DFT results

At the r2SCAN level, Fe3Pd6Pt in #11 shows a sizes of spin moments (with spin-orbit coupling, Fe) of 3.48 μB, a sizes of spin moments (with spin-orbit coupling, Pt) of 0.26 μB and a net spin moment (with spin-orbit coupling) of 12.19 μB per formula unit.
According to r2SCAN, Hf3FeRh2GaAl2 in #44 has a sizes of spin moments (with spin-orbit coupling, Fe) of 2.13 μB and a net spin moment (with spin-orbit coupling) of 1.95 μB per formula unit.
According to r²SCAN+rVV10, NaGdTe2 in #166 has a sizes of spin moments (with spin-orbit coupling, Gd) of 7.00 μB.
According to r2SCAN, Ba4ScPu3O12 in #229 has a sizes of spin moments (with spin-orbit coupling, Pu) of 3.10 μB and a net spin moment (with spin-orbit coupling) of 10.52 μB per formula unit.
According to r²SCAN+U, CaUSi2O7 in #5 has a sizes of spin moments (with spin-orbit coupling, U) of 1.58 μB and a net spin moment (with spin-orbit coupling) of 1.88 μB per formula unit.
According to r2SCAN, TiVSn in #139 has a sizes of spin moments (with spin-orbit coupling, V) of 1.54 μB.
At the r2SCAN level, HfCo8Zn3 in #156 shows a sizes of spin moments (with spin-orbit coupling, Hf) of 0.32 μB and a net spin moment (with spin-orbit coupling) of 12.30 μB per formula unit.
According to r2SCAN, Bi2CuTiO6 in P21/c has a sizes of spin moments (with spin-orbit coupling, Cu) of 0.66 μB.
At the r²SCAN+rVV10 level, Rb2MnTe2 in #72 shows a sizes of spin moments (with spin-orbit coupling, Mn) of 4.31 μB.
At the r²SCAN+U+rVV10 level, Cs3WCl7 in #127 shows a sizes of spin moments (with spin-orbit coupling, W) of 1.23 μB.
At the r²SCAN+rVV10 level, Ba2BiFeSe5 in #62 shows a sizes of spin moments (with spin-orbit coupling, Fe) of 3.49 μB.
According to r²SCAN+rVV10, LiNpBr5 in #15 has a sizes of spin moments (with spin-orbit coupling, Np) of 2.81 μB.
According to r2SCAN, Tl4MnIn3S8 in #166 has a sizes of spin moments (with spin-orbit coupling, Mn) of 4.03 μB and a net spin moment (with spin-orbit coupling) of 4.13 μB per formula unit.
At the r2SCAN level, FeRh5Pt2 in I4/mmm shows a sizes of spin moments (with spin-orbit coupling, Fe) of 3.39 μB and a sizes of spin moments (with spin-orbit coupling, Rh) of 0.29 μB.
At the r2SCAN level, NaLi2US4 in #119 shows a sizes of spin moments (with spin-orbit coupling, U) of 1.07 μB.
According to r²SCAN+U, Tl5Ce2F12 in #12 has a sizes of spin moments (with spin-orbit coupling, Ce) of 0.47 μB and a net spin moment (with spin-orbit coupling) of 0.97 μB per formula unit.
According to r²SCAN+rVV10, CsLi2PuBr6 in #146 has a sizes of spin moments (with spin-orbit coupling, Pu) of 4.64 μB and a net spin moment (with spin-orbit coupling) of 4.86 μB per formula unit.
According to r2SCAN, RbKReF6 in #163 has a sizes of spin moments (with spin-orbit coupling, Re) of 1.45 μB and a net spin moment (with spin-orbit coupling) of 2.94 μB per formula unit.
At the r2SCAN level, HfMn6GaGe5 in #183 shows a sizes of spin moments (with spin-orbit coupling, Mn) of 2.45 μB.
According to r²SCAN+U, tetragonal perovskite PbVO3 has a sizes of spin moments (with spin-orbit coupling, V) of 0.71 μB.
At the r2SCAN level, Mn3RuPt12 in P4/mmm shows a sizes of spin moments (with spin-orbit coupling, Mn) of 4.08 μB, a sizes of spin moments (with spin-orbit coupling, Ru) of 2.01 μB and a net spin moment (with spin-orbit coupling) of 17.28 μB per formula unit.
At the r²SCAN+U level, TlBe2VF8 in #148 shows a sizes of spin moments (with spin-orbit coupling, V) of 1.55 μB and a net spin moment (with spin-orbit coupling) of 2.00 μB per formula unit.
At the r2SCAN level, NiIr4 in #166 shows a sizes of spin moments (with spin-orbit coupling, Ni) of 0.63 μB and a net spin moment (with spin-orbit coupling) of 0.67 μB per formula unit.
At the r2SCAN level, NiPtCu in #129 shows a sizes of spin moments (with spin-orbit coupling, Ni) of 0.86 μB and a net spin moment (with spin-orbit coupling) of 0.93 μB per formula unit.